Simulation summary

hydroxyl-covered α-Al₂O₃(0001) surface bearing 15.3 bridging OH groups nm⁻², reaction (O)2AlEt* + H2O → (O)2Al(OH)* + C2H6 (co-reactant's ligand exchange; following O-H* + AlEt3 → O-AlEt2* + C2H6 and then O-H* + O-AlEt2* → (O)2AlEt* + C2H6; the grafted Al is bonded to two O and one OH of the surface), 1.37 nm² cell
functional: transition-state theory on rev-vdW-DF2//r2SCAN+rVV10
remark: r2SCAN+rVV10 missed its lab check on barriers
log10 of the gas-surface reaction rate in s⁻¹ per free site at a reactant gas pressure of 1 Torr and 100 °C: -2.3
log10 of the gas-surface reaction rate in s⁻¹ per free site at a reactant gas pressure of 1 Torr and 200 °C: -1.2
log10 of the gas-surface reaction rate in s⁻¹ per free site at a reactant gas pressure of 1 Torr and 300 °C: -0.5
log10 of the gas-surface reaction rate in s⁻¹ per free site at a reactant gas pressure of 1 Torr and 400 °C: 0.0
base-10 logarithm of the rate constant (s⁻¹) at 100 °C, with the adsorbed state as the initial state: 0.5
base-10 logarithm of the rate constant (s⁻¹) at 200 °C, with the adsorbed state as the initial state: 3.2

tetragonal ZrO₂:Y,Mo (P42/nmc, 6.25% Y and 3.12% Mo relative to all cations), stress-free, one quasi-random Zr29Y2MoO64 cell
functional: r2SCAN+rVV10
effective coordination number (ECN) of Y: 7.7
mean bond distance of Y to its bonded neighbours: 2.309 Å
effective coordination number (ECN) of Zr: 6.7
mean bond distance of Zr to its bonded neighbours: 2.156 Å
effective coordination number (ECN) of Mo: 4.0
mean bond distance of Mo to its bonded neighbours: 1.800 Å

Gd-substituted polar orthorhombic Hf₀.₅Zr₀.₅O₂ with Gd on 12.5% of cation sites and 3.12% of the O sites vacant to compensate it, (001) film at -2% biaxial strain, one quasi-random Hf14Zr14Gd4O62 cell, lowest unconstrained path found for polarization reversal in 32 formula units
functional: r²SCAN
remark: not checked against measurements
switching barrier Eb: 54.8 meV per formula unit

monoclinic Ga₂O₃, V(O)-N(O) associate, on the O site with 3 Ga neighbours at a mean 1.91 Å and the O site with 4 Ga neighbours at a mean 2.01 Å, net spin 0 μB at charge +1 and 1 μB at charge 0, in a metastable form at charge +1
functional: HSE
remark: one charge is never the lowest (negative U); the host also self-traps holes; such energies were too low in their lab check
vertical emission energy for radiative hole capture at charge state 0: 1.65 eV

amorphous GaZnO_x (Ga/Zn = 1/1), Zn atom (bonded to 4 O; 2.53 Å from the defect) at an O vacancy holding one H (charge -1; as H on metal; the missing O was bonded to 2 Ga and 1 Zn; nearest metals Ga at 1.8 Å, Ga at 1.8 Å, Zn at 2.4 Å, Zn at 3.0 Å and Zn at 3.3 Å)
functional: r²SCAN
remark: not checked against measurements; a learned potential made the glass; metals trap two of the electrons; without the cell's charged background, about 0.2 eV higher per unit of positive charge; with the core hole its sign may differ
ΔEB(Zn 1s, initial state) with respect to the pristine-film Zn average: -0.18 eV
initial-state Zn 1s core-level binding energy shift relative to the same atom in the defect-free structure: -0.08 eV

Al-terminated NiAl(100) with one Ni atom 4.3 Å below the surface replaced by Ag
functional: BEEF-vdW on rescaled rev-vdW-DF2 geometries
remark: the same calculation in rev-vdW-DF2 missed its lab check on pure metals; the clean slab may be magnetic; run without spin, though it may be magnetic
reaction energy for substituting Ag for Ni, consuming solid Ag and forming ferromagnetic solid Ni: 1.87 eV

bilayer of ZrSSe (Se-Zr-S from the bottom) on ZrSSe (S-Zr-Se from the bottom) in AbC AcB stacking, sites lettered from the bottom, anions in capitals
functional: r2SCAN+rVV10
remark: not checked against measurements
interlayer distance between facing atomic planes: 3.168 Å
potential step (top vacuum minus bottom vacuum): 71.2 mV
interlayer shear frequency ωS in the rigid-layer model: 15.2 1/cm
layer-breathing phonon frequency with the layers treated as rigid: 33.9 1/cm
average electrostatic potential at the top-layer atoms relative to the bottom-layer atoms: 60.1 mV
Δne transferred from the lower to the upper layer: -1.67 ×10¹² cm⁻²

polar orthorhombic (Pca21) HfO2 with Y on 6.25% of the cation sites and Nb on 6.25% of the cation sites, (001) film at 0% biaxial strain, one quasi-random Hf28Y2Nb2O64 cell, lowest unconstrained path found for polarization reversal in 32 formula units
functional: r²SCAN
remark: not checked against measurements
switching barrier Eb: 40.7 meV per formula unit

wurtzite AlN co-doped with Zn (8.33% of cation sites) and Zr (8.33% of cation sites), (0001) film at 0% biaxial strain, one quasi-random Al40Zn4Zr4N48 cell, uniform polarization reversal through the layered hexagonal structure
functional: r²SCAN
remark: not checked against measurements
switching barrier Eb: 362.3 meV per formula unit
energy of the switched state referenced to the as-built state, dopants staying on the same sites: 1.2 meV per formula unit
half of the polarisation reversal 2P_s along the c-axis: 125.0 μC/cm²

elementary step acac* → CH₃CCHC(CH₃)O* + O* on Ni₂Al₃(10-11) (Al-terminated), acac: acetylacetonate
functional: r2SCAN+rVV10//rev-vdW-DF2
remark: not checked against measurements
ΔE_rxn (species adsorbed separately): -1.29 eV

cerium-doped Hf₀.₅Zr₀.₅O₂ in the polar Pca2_1 phase, Ce on 12.5% of cation sites, (111) film at 0% biaxial strain, one quasi-random Hf14Zr14Ce4O64 cell, uniform polarization reversal with the polar and spacer layers swapping roles
functional: r2SCAN+rVV10
remark: this method missed its lab check; real films switch at far lower fields
intrinsic coercive field from the maximum slope of the switching path, forward: 10.3 MV/cm
intrinsic switching field from the maximum slope of the energy path, backward: 9.1 MV/cm

[Rh(NO₃)(H₂O)₅]²⁺(aq), octahedral, singlet, ligand bound by 1 O; ligand, in any protonation state: nitrate
functional: ωB97M-V/SMD//B3LYP-D4 with 12 explicit outer waters
total IAO charge of the explicit outer hydration shell: 0.76 e

product complex (PC) of the gas-phase ligand-exchange reaction MoF₅ + Al(N(CH₃)₂)3 ⟶ Mo(N(CH₃)₂)F₄ + Al(N(CH₃)₂)2F, doublet
functional: ωB97X-D3(BJ)
distance between the Mo and F atoms whose bond is broken in the reaction: 4.00 Å
Mo-F MBO (bond broken on reaction): 0.00
distance between the Al and N atoms whose bond is broken in the reaction: 3.63 Å
Al-N MBO (bond broken on reaction): 0.00
Mo-N bond distance (bond that forms during the reaction): 1.91 Å
Mayer bond order of the new Mo–N bond made by the reaction: 1.25

H/Si(110) at a coverage of one H on every top-layer Si atom, etch step (*Si)SiH3 + *Si-H → *Si-*Si + SiH4(g) (SiH4 leaving, with a neighbour's H; once the site has reacted with 2 H2), 1.25 nm² cell
functional: r2SCAN+rVV10
remark: its k-points omit Γ, so the gap may be too wide
pre-reaction highest occupied energy level of the slab with respect to vacuum: -5.33 eV
lowest unoccupied level of the slab relative to the vacuum level before reaction: -3.22 eV

AlN, Hf(Al)-Hf(Al) associate, charge -1, spin 1/2, about Cs symmetry
functional: r2SCAN on HSE06 geometries
net unpaired spin on all aluminum atoms combined: 0.23 electrons
net unpaired spin on all hafnium atoms combined: 0.49 electrons
net unpaired spin on all nitrogen atoms combined: 0.29 electrons

bare rutile SnO2(110), F atom (bonded to Sn of the surface) of reacted MoF6 (split into F5Mo (on O and Sn) and F (on Sn)), coverage 0.78 per nm²
functional: PBEsol ΔSCF on r2SCAN+rVV10 geometries
remark: its lab check passed, but had no case like this; other products may be lower
F 1s BE (vs. E_vac of the adsorbate-free surface, one-point calibration to experiment): 689.58 eV

hafnon (HfSiO₄), Y(Hf)-Al(Si) associate, charge -1, spin 1/2, about Cs symmetry, nucleus: O with 1 Al at 1.79 Å, 1 Hf at 2.26 Å and 1 Y at 2.28 Å, with the most spin
functional: HSE
PAW-sphere p spin population of the atom: 0.679 electrons

GaAs, Liᵢ-Mg(Ga) associate, in its lowest form at each charge
functional: HSE
relaxation volume of the defect with charge 0: 14.4 Å³
lowest (most negative or least positive) strain derivative of the formation energy among defect orientations, (001) biaxial tension, q = 0: -79 meV/%
maximum dE_f/dε over defect orientations for biaxial tensile strain in the (001) plane, charge state 0: -66 meV/%
dE_f/dε for uniaxial stress ∥ [110] (ε > 0 in tension, q = 0, min. over orientations): -38 meV/%
strain derivative of the defect formation energy for uniaxial stress along [110] (tensile strain positive), charge state 0, maximum over defect orientations: -26 meV/%

luzonite-type Ga₀.₇₅Al₀.₂₅As, Sn(Al), an ordered alloy, with the pure elements as reservoirs
functional: HSE
remark: not checked against measurements
ΔHf (EF = E_VBM + Eg/2): 1.35 eV
stable charge state q at midgap EF: 1 e
formation energy in the +1 charge state with the Fermi level at the valence band maximum: 0.51 eV

VSi₂ [P6₂22], one S atom captured by the V monovacancy, S next to 6 Si and 1 V, including the vacancy's formation, S taken from S2 gas, removed V referred to the pure element
functional: r2SCAN+rVV10 on rescaled r2SCAN geometries
remark: not checked against measurements
solution energy without ZPE correction: 4.30 eV
solution energy E_sol with r²SCAN ZPE: 4.34 eV

NbSi₂ [P6₂22], vacancy-mediated migration of Au, on Nb's site, paired with a vacancy of Nb
functional: PBEsol on r2SCAN geometries
remark: the same calculation in r2SCAN missed its lab check; an upper bound
extrinsic diffusion activation energy (fixed vacancy concentration): 4.81 eV

interstitial O near the interface of amorphous ZrO2 on amorphous Al2O3, 0.2 Å into the amorphous Al2O3 from interface 2, bonded to 1 Al + 1 O + 2 Zr at charge 0, bonded to 1 Al + 2 Zr at charge -2
functional: HISS
remark: one site in one model; a metastable level in HSE06; the same calculation in HSE06 missed its lab check
(0/-1) charge transition level above the a-ZrO₂ VBM: 3.02 eV

a-InGaZnO (In:Ga:Zn = 3:1:1), In atom (bonded to 5 O; 3.99 Å from the defect) at an O vacancy (charge 0; the missing O was bonded to 2 In, 1 Ga and 1 Zn; nearest metals Ga at 1.4 Å, In at 2.0 Å, In at 2.2 Å, Zn at 2.6 Å and Ga at 3.2 Å)
functional: LAK on r2SCAN geometries
remark: such values missed their lab check, which had only other elements; a learned potential made the glass; it may ionize in a larger cell
C_Q (e²qQ/h) of ¹¹⁵In: 215 MHz

α-cristobalite SiO₂(101) slab bearing 4.9 single silanols (≡Si-OH) per square nanometer of surface, band of the antisymmetric Si-N stretch of N bonded to two C and Si (mixed with the symmetric N-C stretch of CH3 bonded to N; one mode per cell) at the reacting site after the step O-SiMe3* + SiH(NMe2)3 → O-SiH(NMe2)2* + SiMe3(NMe2) (earlier: SiMe3(NMe2) binds at O-H and loses NMe2 as HNMe2), 1.6 nm² cell
functional: rev-vdW-DF2
remark: the product may have lower forms
d_avg of the bonds involved in the stretching mode: 1.732 Å